Simulation summary

potassium iron oxide (KFeO2) (I-42d), Fe-site Mn (Mn_{Fe}), 1-in-8 replacement
functional: r²SCAN
net spin moment of the cell: 1 μB
largest spin moment on one atom: 3.670 μB

ZrPt2S2Se4 (Cm), S-site Sb (Sb_{S}) (next to 1 Pt and 2 Zr), 8.33% Sb substitution
functional: r2SCAN+D3(BJ)
net spin moment of the cell: 1 μB
largest spin moment on one atom: 0.276 μB

In2Ga4PAs5 (Cm), neutral As-site vacancy (V_{As}) (site 5 of 5), 36-site supercell
functional: HSE06
remark: doubtful
net spin moment of the cell: 0.500 μB
largest spin moment on one atom: 0.052 μB

barium lanthanum sulfide (BaLa2S4) (I-42d), S-site Sb (Sb_{S}), 1-in-16 replacement
functional: LDA
remark: doubtful
net spin moment of the cell: 0.048 μB
largest spin moment on one atom: 0.012 μB

magnesium aluminum gallium oxide (Mg2Al3GaO8) (Cm), neutral Al-site vacancy (V_{Al}) (4-fold site), 56-site supercell
functional: r²SCAN
net spin moment of the cell: 3 μB
largest spin moment on one atom: 0.604 μB

strontium tantalum vanadium oxide (SrTa2V2O11) (Cm), Ta-site Zr (Zr_{Ta}) (site 2 of 2), 1-in-4 replacement
functional: r2SCAN+rVV10
net spin moment of the cell: 0.990 μB
largest spin moment on one atom: 0.194 μB

tetragonal Zn2TiO4, Ti-site Sc (Sc_{Ti}), 1-in-4 replacement
functional: vdW-DF2
remark: doubtful: the moment doesn't fit the electron count, so bands are partly filled on this k-mesh
net spin moment of the cell: 0.584 μB
largest spin moment on one atom: 0.043 μB

GeSH2 (Cm), neutral H-site vacancy (V_{H}) (site 1 of 2), 36-site supercell
functional: rVV10
net spin moment of the cell: 1 μB
largest spin moment on one atom: 0.239 μB

CdSnSCl2 (Cmcm), Cl-site Se (Se_{Cl}), 1-in-12 replacement
functional: mBEEF
net spin moment of the cell: 0.998 μB
largest spin moment on one atom: 0.216 μB

Ge3Si (P3m1), Si-site Bi (Bi_{Si}) (site 1 of 4), 1-in-12 replacement
functional: LDA
remark: doubtful
net spin moment of the cell: 0.284 μB
largest spin moment on one atom: 0.042 μB

GaB4As5 (Cm), Ga-site Zn (Zn_{Ga}), 1-in-5 replacement
functional: PBEsol
remark: doubtful: the moment doesn't fit the electron count, so bands are partly filled on this k-mesh
net spin moment of the cell: 0.655 μB
largest spin moment on one atom: 0.063 μB

yttrium zirconium oxide (Y2Zr2O7) (C2/m), O-site F (F_{O}) (4-fold site), 1-in-21 replacement
functional: mBJ
net spin moment of the cell: 1 μB
largest spin moment on one atom: 0.405 μB

Cs2AsBr5 (I4mm), neutral Br vacancy (site 1 of 2), 32-atom cell
functional: mBEEF
net spin moment of the cell: 1 μB
largest spin moment on one atom: 0.428 μB

monoclinic InVO4 (C2/m), Hf substituting for In (site 2 of 2), 1 in 4
functional: r2SCAN+D3(BJ)-ATM
net spin moment of the cell: 1 μB
largest spin moment on one atom: 0.373 μB

rocksalt BaO, Ba-site Ce (Ce_{Ba}), 6.25% Ce substitution
functional: PBEsol
remark: doubtful: the moment doesn't fit the electron count, so bands are partly filled on this k-mesh
net spin moment of the cell: 1.059 μB
largest spin moment on one atom: 0.566 μB

Zn3Se2Te (P3m1), neutral Cu interstitial (Cu_{i}), 24-site supercell
functional: DD-r2SCANH
remark: doubtful
net spin moment of the cell: 0.000 μB
largest spin moment on one atom: 0.000 μB